Simulation summary

## vanadium monoselenide (Cmcm), gold at the vanadium position (Au_V), substitution level 1/16
r2SCAN results
substitution energy: 2.9 eV

## CaFeNiSi2 (I-4m2), molybdenum at the iron position (MoFe), substitution level 1/5
r2SCAN results
substitution energy: 0.2 eV

## CaAl2SiO6 (Cc), cadmium at the aluminum position (CdAl) (4-fold site), substitution level 1/8
HSE06 results
substitution energy: 8.7 eV

## LaMn2BSi2 (P4/mmm), carbon at the boron position (CB), substitution level 1/4
r²SCAN+rVV10 results
remark: doubtful
substitution energy: 0.3 eV

## La8Rh5Co (I-4), ruthenium at the rhodium position (RuRh) (site 1 of 2), substitution level 1/10
r2SCAN results
substitution energy: 1.3 eV

## CaCu2Si (P6_3/mmc), silver at the copper position (AgCu), substitution level 1/16
PET-OMat-S (machine-learned potential) results
substitution energy: 0.5 eV

## In3Te4 (R-3m), antimony at the indium position (SbIn) (site 1 of 2), substitution level 1/12
r²SCAN+rVV10 results
substitution energy: 0.9 eV

## orthorhombic yttrium indium oxide, gallium at the indium position (GaIn), substitution level 1/8
r2SCAN results
substitution energy: -0.6 eV

## Ti6MnP2 (P31m), V substituting for Ti (12-fold site), 1 in 18
r²SCAN-L results
remark: doubtful: it includes the strain energy of another functional's geometry
substitution energy: 0.0 eV

## Hf9TiIn2 (P4/mmm), tantalum at the hafnium position (TaHf) (site 2 of 4), substitution level 1/18
HSE06 results
substitution energy: 0.4 eV

## Hf2ZrNbS8 (P-3m1), antimony at the sulfur position (SbS) (site 1 of 4), substitution level 1/24
rev-vdW-DF2 results
remark: doubtful: it includes the strain energy of another functional's geometry
substitution energy: 3.4 eV

## tantalum disulfide (R-3m), platinum at the tantalum position (PtTa), substitution level 1/8
r²SCAN+rVV10 results
substitution energy: 3.2 eV

## TiCoSi (P-62m), Mn substituting for Ti, 1 in 9
PET-OMat-S (machine-learned potential) results
substitution energy: 1.1 eV

## 4H-SnS2 (P63mc), Mo substituting for Sn, 1 in 8
LDA results
remark: doubtful: it includes the strain energy of another functional's geometry
substitution energy: 0.2 eV

## MoMnNi14 (P4/mmm), cobalt at the nickel position (CoNi) (site 1 of 5), substitution level 1/28
r2SCAN results
substitution energy: -0.1 eV

## ZnS (P3m1), Si substituting for S (site 6 of 8), 1 in 24
PBEsol results
remark: doubtful
substitution energy: 4.5 eV

## Ta3CN2 (P-6m2), S substituting for N (site 1 of 2), 1 in 16
MACE-MPA-0 (machine-learned potential) results
substitution energy: 1.6 eV

## CaCu4In (F-43m), strontium at the calcium position (SrCa), substitution level 1/4
SevenNet-l3i5 (machine-learned potential) results
substitution energy: 0.6 eV

## AgAlO2 (P63/mmc), Pb substituting for Ag, 1 in 8
HSE06 results
remark: doubtful: it includes the strain energy of another functional's geometry
substitution energy: 0.8 eV

## Ba4In2O (P2_1/m), carbon at the oxygen position (CO), substitution level 1/4
PBEsol results
substitution energy: 7.4 eV

## Ga8PAs7 (R3), silicon at the gallium position (SiGa) (site 2 of 4), substitution level 1/16
PBEsol results
remark: doubtful: it includes the strain energy of another functional's geometry
substitution energy: 1.0 eV

## Pd13Ag3 (Amm2), lithium at the palladium position (LiPd) (site 5 of 7), substitution level 1/26
PBEsol results
substitution energy: -0.9 eV

## scandium monotelluride (P6_3/mmc), indium at the scandium position (InSc), substitution level 1/16
PET-MAD-S 1.6 (machine-learned potential) results
substitution energy: 2.0 eV

## palladium silicide (P31m), lithium at the palladium position (LiPd) (4-fold site), substitution level 1/18
HSE06 results
substitution energy: 0.7 eV

## NbRu2RhAl2 (P4mm), nickel at the ruthenium position (NiRu) (8-fold site), substitution level 1/8
r2SCAN results
substitution energy: 0.2 eV

## In3Ga2Te5 (C2/m), mercury at the gallium position (HgGa), substitution level 1/6
PBEsol results
substitution energy: 0.1 eV

## LaCuO3 (R-3c), W substituting for La, 1 in 8
PBEsol results
remark: doubtful
substitution energy: 2.8 eV

## Ca2Ag (I4/mmm), gold at the silver position (AuAg), substitution level 1/9
HSE06 results
substitution energy: -1.0 eV

## thoreaulite (Ta2SnO6), lead at the tin position (PbSn), substitution level 1/4
r²SCAN+rVV10 results
substitution energy: -0.2 eV

## Y4SiGeTe2 (P2/m), bismuth at the tellurium position (BiTe) (site 1 of 2), substitution level 1/8
r2SCAN results
substitution energy: 1.9 eV

## stannite Cu2CdSnS4 (I-42m), V substituting for Cd, 1 in 4
r2SCAN results
substitution energy: 0.5 eV

## 1T-niobium disulfide (P-3m1), oxygen at the sulfur position (OS), substitution level 1/18
SevenNet-0 (machine-learned potential) results
remark: doubtful: it includes the strain energy of another functional's geometry
substitution energy: -2.3 eV